Calculated properties

Formula  Space group  Functional  Remark  Mixing energy relative to Hf₂Sn₂S₃Se₅ and Hf₂Sn₂S₃Te₅ in the Pm structure [meV per atom]
ordered HfSnS₁.₅Te₁.₅Se  Pm, #6  SevenNet-0 (machine-learned potential)  doubtful: it includes the strain energy of another functional's geometry  24.21